Calculated properties

[DFT-r2SCAN] La₂Pt₃InGa₄ in P-4m2, tetragonal: electrons per atom (filled shells, In 5s) = 0.9, band centre from the Fermi level (filled shells, In 5s) = -6.42 eV, electrons per atom (filled shells, In 5p) = 2.1, band centre from the Fermi level (filled shells, In 5p) = -3.62 eV, electrons per atom (filled shells, Ga 4s) = 1.1, band centre from the Fermi level (filled shells, Ga 4s) = -6.70 eV
[DFT-r2SCAN] LaMg₂PtGa in I4mm, tetragonal: electrons per atom (filled shells, La 5d) = 2.1, band centre from the Fermi level (filled shells, La 5d) = -2.33 eV, electrons per atom (filled shells, La 4f) = 0.2, band centre from the Fermi level (filled shells, La 4f) = -1.70 eV, electrons per atom (filled shells, Pt 5d) = 9.2, band centre from the Fermi level (filled shells, Pt 5d) = -3.37 eV
[DFT-r2SCAN] Hf₅ZnIn₃ in P6₃/mcm, hexagonal: electrons per atom (filled shells, Hf 5d) = 3.1, band centre from the Fermi level (filled shells, Hf 5d) = -1.61 eV, electrons per atom (filled shells, Zn 3d) = 9.9, band centre from the Fermi level (filled shells, Zn 3d) = -7.39 eV, electrons per atom (filled shells, In 5s) = 1.1, band centre from the Fermi level (filled shells, In 5s) = -6.00 eV
[DFT-r2SCAN] YGaAl₄ in Immm, orthorhombic: electrons per atom (filled shells, Al 3p) = 2.0, band centre from the Fermi level (filled shells, Al 3p) = -3.43 eV
[DFT-r2SCAN] Y₂Pd₂O₅ in P4₂/m, tetragonal: electrons per atom (filled shells, Y 4d) = 1.2, band centre from the valence band top (filled shells, Y 4d) = -3.77 eV, electrons per atom (filled shells, Pd 4d) = 8.6, band centre from the valence band top (filled shells, Pd 4d) = -2.41 eV, electrons per atom (filled shells, O 2p) = 4.9, band centre from the valence band top (filled shells, O 2p) = -3.61 eV
[DFT-r2SCAN] Gd₂ZrO₅ in Cmcm, orthorhombic: electrons per atom (filled shells, Gd 5d) = 1.2, band centre from the valence band top (filled shells, Gd 5d) = -2.24 eV, electrons per atom (filled shells, Gd 4f) = 7.1, band centre from the valence band top (filled shells, Gd 4f) = -1.86 eV, electrons per atom (filled shells, Zr 4d) = 1.7, band centre from the valence band top (filled shells, Zr 4d) = -2.69 eV
[DFT-r2SCAN] AgInTeS₄ in Imma, orthorhombic: electrons per atom (filled shells, Ag 4d) = 9.8, band centre from the valence band top (filled shells, Ag 4d) = -3.01 eV, electrons per atom (filled shells, In 5s) = 0.9, band centre from the valence band top (filled shells, In 5s) = -6.39 eV, electrons per atom (filled shells, In 5p) = 1.6, electrons per atom (filled shells, Te 5s) = 2.0
[DFT-r2SCAN] Ti₅Ga₂Sb₂ in Cmce, orthorhombic: electrons per atom (filled shells, Sb 5s) = 1.6, band centre from the Fermi level (filled shells, Sb 5s) = -10.02 eV, electrons per atom (filled shells, Sb 5p) = 3.7, band centre from the Fermi level (filled shells, Sb 5p) = -3.35 eV
[r²SCAN+U] Cs₂RbTiF₆ in P-1, triclinic: electrons per atom (filled shells, Cs 5p) = 6.0, band centre from the valence band top (filled shells, Cs 5p) = -9.28 eV, electrons per atom (filled shells, Rb 4p) = 6.0, band centre from the valence band top (filled shells, Rb 4p) = -11.36 eV, electrons per atom (filled shells, Ti 3d) = 2.0, band centre from the valence band top (filled shells, Ti 3d) = -3.65 eV
[DFT-r2SCAN] LaScAl₆ in P-6m2, hexagonal: electrons per atom (filled shells, La 5d) = 2.8, band centre from the Fermi level (filled shells, La 5d) = -2.20 eV, electrons per atom (filled shells, La 4f) = 0.1, band centre from the Fermi level (filled shells, La 4f) = -1.34 eV, electrons per atom (filled shells, Sc 3d) = 1.9, band centre from the Fermi level (filled shells, Sc 3d) = -1.59 eV
[r²SCAN+rVV10] PrAs in Fm-3m: electrons per atom (filled shells, Pr 5d) = 2.0, electrons per atom (filled shells, As 4s) = 1.5, band centre from the Fermi level (filled shells, As 4s) = -9.93 eV, electrons per atom (filled shells, As 4p) = 3.9, band centre from the Fermi level (filled shells, As 4p) = -1.89 eV
[r²SCAN+U] ZrWO4 in I41/amd: electrons per atom (filled shells, Zr 4d) = 1.6, band centre from the valence band top (filled shells, Zr 4d) = -4.94 eV, electrons per atom (filled shells, W 5d) = 3.5, band centre from the valence band top (filled shells, W 5d) = -3.47 eV, electrons per atom (filled shells, O 2p) = 4.9, band centre from the valence band top (filled shells, O 2p) = -4.05 eV
[DFT-r2SCAN] Gd2TeO6 in P212121: electrons per atom (filled shells, Gd 5d) = 1.1, band centre from the valence band top (filled shells, Gd 5d) = -2.42 eV, electrons per atom (filled shells, Gd 4f) = 7.1, band centre from the valence band top (filled shells, Gd 4f) = -2.08 eV, electrons per atom (filled shells, Te 5s) = 0.7, band centre from the valence band top (filled shells, Te 5s) = -8.67 eV
[DFT-r2SCAN] Y₂Ni₅Zn₁₂ in R-3m, rhombohedral: electrons per atom (filled shells, Y 4d) = 2.7, band centre from the Fermi level (filled shells, Y 4d) = -2.36 eV, electrons per atom (filled shells, Ni 3d) = 9.0, band centre from the Fermi level (filled shells, Ni 3d) = -1.74 eV, electrons per atom (filled shells, Zn 3d) = 10, band centre from the Fermi level (filled shells, Zn 3d) = -7.56 eV
[r²SCAN+rVV10] Pb₅Cu₂Cl₁₂ in C2/m, monoclinic: electrons per atom (filled shells, Pb 6s) = 2.0, band centre from the valence band top (filled shells, Pb 6s) = -7.99 eV, electrons per atom (filled shells, Pb 6p) = 1.2, electrons per atom (filled shells, Cu 3d) = 9.8, band centre from the valence band top (filled shells, Cu 3d) = -0.77 eV, electrons per atom (filled shells, Cl 3p) = 5.5
[r²SCAN+rVV10] C₅H₁₃KN₂O₉P₂ in P-1, triclinic: electrons per atom (filled shells, K 3p) = 6.0, band centre from the valence band top (filled shells, K 3p) = -10.87 eV, electrons per atom (filled shells, C 2p) = 2.8, band centre from the valence band top (filled shells, C 2p) = -5.28 eV, electrons per atom (filled shells, P 3p) = 1.4, band centre from the valence band top (filled shells, P 3p) = -5.46 eV
[r²SCAN+U] Ba₂Co(OH)₆ in P2₁/c, monoclinic: electrons per atom (filled shells, Ba 5p) = 5.9, band centre from the valence band top (filled shells, Ba 5p) = -10.99 eV, electrons per atom (filled shells, Co 3d) = 7.2, band centre from the valence band top (filled shells, Co 3d) = -2.18 eV, electrons per atom (filled shells, O 2p) = 5.2, band centre from the valence band top (filled shells, O 2p) = -3.02 eV
[DFT-r2SCAN] Tb₃Cu₄Ge₄ in Immm, orthorhombic: electrons per atom (filled shells, Ge 4p) = 3.2, band centre from the Fermi level (filled shells, Ge 4p) = -2.88 eV
[r²SCAN+rVV10] Fr₄BiSbCl₁₂ in P4/mmm, tetragonal: electrons per atom (filled shells, Cl 3p) = 5.5, band centre from the valence band top (filled shells, Cl 3p) = -2.43 eV
[DFT-r2SCAN] Sr2NiSi3 in Fmmm: electrons per atom (filled shells, Ni 3d) = 9.0, band centre from the Fermi level (filled shells, Ni 3d) = -1.64 eV, electrons per atom (filled shells, Si 3p) = 3.4, band centre from the Fermi level (filled shells, Si 3p) = -2.60 eV
[DFT-r2SCAN] Nb₄V₃Mo₄ in C2/m, monoclinic: electrons per atom (filled shells, Nb 4d) = 4.3, band centre from the Fermi level (filled shells, Nb 4d) = -2.01 eV, electrons per atom (filled shells, V 3d) = 3.8, band centre from the Fermi level (filled shells, V 3d) = -1.39 eV, electrons per atom (filled shells, Mo 4d) = 5.3, band centre from the Fermi level (filled shells, Mo 4d) = -2.14 eV
[DFT-r2SCAN] CaLa2PdO6 in P21/c: electrons per atom (filled shells, O 2p) = 4.9, band centre from the valence band top (filled shells, O 2p) = -2.06 eV
[r²SCAN+rVV10] C₉H₁₀ClNO in P-1, triclinic: electrons per atom (filled shells, N 2p) = 3.4, band centre from the valence band top (filled shells, N 2p) = -6.22 eV, electrons per atom (filled shells, Cl 3p) = 5.1, band centre from the valence band top (filled shells, Cl 3p) = -3.70 eV
[r²SCAN+rVV10] Mn2TaSe6 in C2/m: electrons per atom (filled shells, Mn 3d) = 5.3, band centre from the Fermi level (filled shells, Mn 3d) = -3.70 eV, electrons per atom (filled shells, Ta 5d) = 3.7, electrons per atom (filled shells, Se 4p) = 4.5, band centre from the Fermi level (filled shells, Se 4p) = -3.35 eV
[r²SCAN+rVV10] Tl₄Y₃NpTe₈ in R-3m, rhombohedral: electrons per atom (filled shells, Tl 6s) = 1.9, band centre from the valence band top (filled shells, Tl 6s) = -5.28 eV, electrons per atom (filled shells, Tl 6p) = 1.0, electrons per atom (filled shells, Y 4d) = 1.8, electrons per atom (filled shells, Np 6d) = 2.0, electrons per atom (filled shells, Np 5f) = 4.2
[r²SCAN+rVV10] KZnAuSe₂ in Cmme, orthorhombic: electrons per atom (filled shells, Se 4p) = 5.0, band centre from the valence band top (filled shells, Se 4p) = -3.04 eV
[DFT-r2SCAN] YScAs₂ in R-3m, rhombohedral: electrons per atom (filled shells, Y 4d) = 2.0, electrons per atom (filled shells, Sc 3d) = 1.7, electrons per atom (filled shells, As 4s) = 1.6, band centre from the Fermi level (filled shells, As 4s) = -10.51 eV, electrons per atom (filled shells, As 4p) = 4.0, band centre from the Fermi level (filled shells, As 4p) = -2.44 eV
[r²SCAN+rVV10] BiSb₃Te₆ in R3m, rhombohedral: electrons per atom (filled shells, Te 5s) = 1.9, band centre from the valence band top (filled shells, Te 5s) = -11.25 eV, electrons per atom (filled shells, Te 5p) = 4.3, band centre from the valence band top (filled shells, Te 5p) = -2.74 eV
[DFT-r2SCAN] Ce₈CoS₁₇ in C2/m, monoclinic: electrons per atom (filled shells, Ce 5d) = 2.1, electrons per atom (filled shells, Ce 4f) = 1.0, band centre from the valence band top (filled shells, Ce 4f) = -1.45 eV, electrons per atom (filled shells, Co 3d) = 7.6, band centre from the valence band top (filled shells, Co 3d) = -2.06 eV, electrons per atom (filled shells, S 3p) = 4.4
[DFT-r2SCAN] LaZr₂Rh₂ in I4/mmm, tetragonal: electrons per atom (filled shells, La 5d) = 2.1, band centre from the Fermi level (filled shells, La 5d) = -1.83 eV, electrons per atom (filled shells, La 4f) = 0.1, band centre from the Fermi level (filled shells, La 4f) = -1.57 eV, electrons per atom (filled shells, Zr 4d) = 3.0, band centre from the Fermi level (filled shells, Zr 4d) = -2.10 eV
[DFT-r2SCAN] V23C6 in Fm-3m: electrons per atom (filled shells, V 3d) = 3.9, band centre from the Fermi level (filled shells, V 3d) = -1.77 eV, electrons per atom (filled shells, C 2p) = 3.5, band centre from the Fermi level (filled shells, C 2p) = -4.38 eV
[r²SCAN+U] BaMo3(BO3)4 in C2: electrons per atom (filled shells, O 2p) = 5.0, band centre from the valence band top (filled shells, O 2p) = -4.22 eV